Simulation summary

With r2SCAN meta-GGA, we obtain for Al₃Pt₂Th (No. 191) a formation energy per atom of -1.1 eV/atom.
Calculations on SnAg₅Ac₂Rb (No. 187) with r2SCAN meta-GGA yield a formation energy per atom of -0.3 eV/atom.
With r2SCAN+rVV10, we obtain for BiSb (bismuth antimonide) (No. 160) a formation energy per atom of 0.0 eV/atom.
With r2SCAN+U, we obtain for NiTlF₇ (No. 4) a formation energy per atom of -1.7 eV/atom.
With vdW-DF-cx, we obtain for IF₅ (iodine(V) fluoride) (No. 8) a formation energy per atom of -1.6 eV/atom.
Calculations on InAc (No. 221) (NSP calculation) with r2SCAN+rVV10 yield a formation energy per atom of -0.6 eV/atom.
With r2SCAN+rVV10, we obtain for InSbO₄ (indium antimonate) (No. 113) a formation energy per atom of -1.8 eV/atom.
Calculations on TlPdGd (No. 189) with r2SCAN meta-GGA yield a formation energy per atom of -0.7 eV/atom.